WSe$_3$ (tungsten triselenide) (Pm$\bar{3}$m, no. 221); SevenNet-l3i5 (machine-learned potential); structural energy difference relative to the P4/ncc form 405.6 meV/atom
hexagonal tungsten trioxide (P6/mmm, no. 191); GGA-PBE (remark: doubtful: it includes the strain energy of another functional's geometry); structural energy difference relative to the P4/ncc form 27.55 meV/atom